First-principles data

- gas-phase oxidative addition of SiH4 to PtCl2(CO) to form PtH(SiH3)Cl2(CO): PW6B95-D3(BJ)//ωB97X-D3(BJ) (remark: the same calculation in ωB97M-V missed its lab check on activation energies; part of the path wasn't followed, so the barrier may be higher) transition-state enthalpy at 298 K (relative to the separated reactants, singlet path, step 2 of 2) -90.4 kJ/mol
- InSb-I, substitutional S on the Sb site (S_Sb), using elemental reference phases for the atomic chemical potentials: r2SCAN+rVV10 with HSE06 band edges (remark: an unsure finite-size correction; not checked against measurements) formation energy with Fermi level in mid gap -0.60 eV, most stable charge with Fermi level in mid gap 1 e
- amorphous 3:1:1 indium-gallium-zinc oxide, Zn atom (bonded to 5 O; 3.16 Å from the defect) at interstitial H (charge +1; as a hydroxyl; nearest metals Ga at 2.6 Å, In at 2.6 Å, In at 2.6 Å, In at 3.0 Å and Zn at 3.2 Å): HSE06 on r2SCAN geometries (remark: such values missed their lab check; a learned potential made the glass; the sign means little, as η is near 1) quadrupole coupling C_Q of ⁶⁷Zn 21.6 MHz
- amorphous In-Ga-Zn oxide (In:Ga:Zn = 1:1:4), Zn atom (bonded to 4 O; 2.54 Å from the defect) at an O vacancy (charge +2; the missing O was bonded to 1 In and 3 Zn; nearest metals Zn at 1.9 Å, Zn at 2.1 Å, In at 2.2 Å, Zn at 2.5 Å and Zn at 3.6 Å): HSE06 on r2SCAN geometries (remark: such values missed their lab check; a learned potential made the glass) quadrupole coupling C_Q of ⁶⁷Zn 29.2 MHz
- amorphous phase of HfO2, reaction Hf-O + H2O → Hf-OH + H-O of one molecule with one Hf-O bond, at one 2.08 Å bond picked for a low transition state, with the attacked Hf bonded to 6 O, and the leaving O to 3 Hf at angles of 106° and 147° to the bond, before the molecule comes: r2SCAN+rVV10 (remark: a learned potential made the glass) Bader charge of the attacked Hf 2.65 e, Bader charge of the leaving O -1.31 e
- hexagonal WC in P-6m2, #187, H interstitial (H_i), in equilibrium with H2 at 1 bar, compound phases excluded: r2SCAN+rVV10 on rescaled r2SCAN geometries (remark: not checked against measurements) log10 of the solubility in H atoms per host atom (100 °C) -12.6, log10 of the solubility in H atoms per host atom (400 °C) -8.7, log10 of the solubility in H atoms per host atom (800 °C) -6.8
- gaseous NF2Br, name: bromodifluoroamine: binary-encounter-Bethe (BEB) theory on Hartree-Fock orbitals with an ωB97M-V threshold (remark: not checked against measurements) total electron-impact ionization cross section at 12 eV 0.0553 Å², total electron-impact ionization cross section at 15 eV 0.643 Å², total electron-impact ionization cross section at 20 eV 1.79 Å², total electron-impact ionization cross section at 30 eV 3.86 Å², total electron-impact ionization cross section at 50 eV 5.97 Å², total electron-impact ionization cross section at 70 eV 6.69 Å²
- otherwise hydrogen-terminated Si(001) 2x1 surface with rebonded SB-type steps, reaction Si2H6(g) → Si2H5* + H* (dissociative adsorption) at two neighbouring rebonded atoms at a step's foot (bare Ge and bare Ge), 4.73 nm² slab cell: r2SCAN+rVV10 (remark: not checked against measurements) adsorption energy before reaction (negative if bound) -0.44 eV, reaction energy (from the separated reactants to the product) -2.09 eV
- otherwise H-covered Si0.75Ge0.25(001)-2×1, strained to the lattice of Si (−1.0%), reaction Si2H6(g) → SiH3* + SiH3* (dissociative adsorption) at the two atoms of one dimer (bare Si and bare Si), 2.36 nm² cell: rev-vdW-DF2//r2SCAN+rVV10 (remark: r2SCAN+rVV10 missed its lab check on barriers; one random arrangement of the alloy) activation barrier (from the adsorbed state) 0.55 eV, transition-state energy (relative to the separated reactants) 0.14 eV, reverse barrier 2.59 eV, overall barrier (largest rise from any state to a later one) 0.55 eV
- *Ni(CO)4 → *Ni(CO)3 + *CO on NiAl(110) (Al/Ni-terminated, Ni precoverage 22.4 nm⁻²), simulation cell of 0.94 nm² in the surface plane: harmonic transition-state theory on r2SCAN+rVV10//rev-vdW-DF2 (remark: the same calculation in rev-vdW-DF2 missed its lab check on clean surfaces' barriers; may include the slab's own magnetism; may be too fast, as any rise to the separated fragments isn't counted) log10 of the reaction probability per collision from the gas (300 °C) 0.0
- gas-phase reaction CoCp(chd) → CoCp + chd, chd: 1,3-cyclohexadiene: a collision-limit estimate on PBE0-D3(BJ) (remark: not checked against measurements) log10 of an upper bound on the high-pressure rate constant in s⁻¹ (200 °C) -5.7, log10 of an upper bound on the high-pressure rate constant in s⁻¹ (300 °C) -1.2, log10 of an upper bound on the high-pressure rate constant in s⁻¹ (400 °C) 1.9
- H/Ge(001)-(2×1), H-covered everywhere but the reaction site, reaction SbH3(g) → SbH2* + H* (dissociative adsorption) at the two atoms of one dimer (bare Ge and bare Ge), 2.56 nm² slab cell: RPBE//r2SCAN+rVV10 (remark: not checked against measurements) adsorption energy before reaction (negative if bound) -0.20 eV, reaction energy (from the separated reactants to the product) -1.34 eV
- an isolated pair of neutral Ag and Pt atoms, lowest electronic state found, relative to the separate atoms: scalar-relativistic PBE0 (remark: not checked against measurements) interaction energy (0.4 Å apart) 8140.3 eV, interaction energy (0.45 Å apart) 5647.9 eV, interaction energy (0.5 Å apart) 4037.0 eV, interaction energy (0.6 Å apart) 2213.6 eV, interaction energy (0.7 Å apart) 1269.7 eV, interaction energy (0.8 Å apart) 741.6 eV
- Langmuir–Hinshelwood step WBr5* + AlH3* → AlH3Br* + WBr4* on W(110): RPBE//rev-vdW-DF2 (remark: this method puts whole depositions too far uphill) reaction energy (each species adsorbed separately) -1.04 eV
- Al(110) surface carrying 17.8 adsorbed fluorine atoms per nm², with no termination before adsorption, reaction F(g) → F(surface), lateral cell area of 0.90 nm²: RPBE//r2SCAN+rVV10 (remark: r2SCAN+rVV10 missed its lab check; a rebuilt layer, which a real surface needn't reach) mean reaction energy (from zero up to this coverage) -5.20 eV
- Ru(0001) (clean surface), reaction RuCp2 → C10H9Ru* + H* (by C-H scission; RuCp2 = bis(cyclopentadienyl)ruthenium) at a full inhibitor layer of butanethiol (bound by BuSH → C4H9S* + ½ H2; 5.7 per nm²), less one molecule per cell,, lateral cell area: 1.57 nm²: r2SCAN+rVV10 (remark: an unconfirmed saddle) reacting C-H distance at the transition state 1.62 Å, reacting H-Ru distance at the transition state 1.75 Å, reacting C-Ru distance at the transition state 2.12 Å
- L21 Rh2CuSn, (001) surface orientation, in-plane transport direction orthogonal to [110], no grain boundaries, purely diffuse surface scattering: r2SCAN + a Boltzmann size-effect model (remark: not checked against measurements; its bulk resistivity comes from a calculation that missed its lab check) thin-film resistivity at 295 K (5 nm thick) 23.8 μΩ cm, thin-film resistivity at 295 K (10 nm thick) 15.1 μΩ cm, thin-film resistivity at 295 K (20 nm thick) 10.1 μΩ cm
- gas-phase dissociative electron attachment e⁻ + BMe(AsH3) → B(AsH3) + CH3⁻: CCSD(T)//ωB97X-D3(BJ) (remark: not checked against measurements; a ground state's spin is unsure) thermochemical threshold energy at 0 K 3.65 eV
- rutile GeO2 in P42/mnm, #136, substitutional Ga on the Ge site (Ga_Ge), -1 charge state, 1 × 10²⁰ defects per cm³, excluding phonon scattering by free carriers: PBEsol (partly with r2SCAN force constants) + T-matrix and Boltzmann transport (remark: the same calculation in r2SCAN missed its lab check on dopants that give free carriers) mean phonon-defect scattering rate from the mass change alone (1.5 THz) 0.00032 ns⁻¹, mean phonon-defect scattering rate from the mass change alone (2 THz) 0.0010 ns⁻¹, mean phonon-defect scattering rate from the mass change alone (3 THz) 0.0067 ns⁻¹, mean phonon-defect scattering rate from the mass change alone (4 THz) 0.038 ns⁻¹, mean phonon-defect scattering rate from the mass change alone (6 THz) 0.20 ns⁻¹, mean phonon-defect scattering rate from the mass change alone (8 THz) 0.13 ns⁻¹
- gaseous Mo(EtCp)2, name: bis(ethylcyclopentadienyl)molybdenum: ωB97X-D3(BJ) shortest Mo-C distance (center to ligand) 2.237 Å, longest Mo-C distance (center to ligand) 2.354 Å, EtCp-Mo-EtCp angle 176 degrees
- zinc-blende ZnSe in F-43m, interstitial Mo: hybrid DFT (HSE06) (remark: a lower state may be missing; a further charge may be stable; this method missed its lab check) highest stable charge 3 e, lowest stable charge 0.00 e
- clean (001) surface of C54-TiSi2, reaction Mo(NtBu)2(NMe2)2 → Mo(NtBu)2(NMe2)* + NMe2* (Mo(NtBu)2(NMe2)2 = bis(tert-butylimido)bis(dimethylamido)molybdenum), lateral cell area: 1.57 nm²: optB88-vdW//r2SCAN+rVV10 (remark: not checked against measurements; other bonds change too; the slab has a lower form) reaction energy (from the separated reactants to the adsorbed products, with the surface annealed) -4.92 eV
- Si22C22O33H66 supercell representing low-k OSG (SiCOH) with one terminal methyl per Si, reaction Si-O + H2O → Si-OH + H-O of one molecule with one Si-O bond, one representative Si–O–Si bridge (angle 130°, bond to be broken 1.63 Å), attacked Si linked to 3 O and 1 C, leaving O to 2 Si, molecule alongside but not yet reacted: r2SCAN+rVV10 (remark: the glass is a bond-switching model) distance from the attacked Si to the leaving O 1.64 Å, distance from the attacked Si to the molecule's O 3.92 Å, distance from the molecule's O to the transferred H 0.97 Å, distance from the leaving O to the transferred H 1.92 Å
- 2D MoS2 (one monolayer thick) after swapping 1.4 S atoms per square nanometre for F, lateral cell area of 1.40 nm²: rev-vdW-DF2//r2SCAN+rVV10 shift of the vacuum level from the unmodified surface (against the potential deep in the slab) 0.07 eV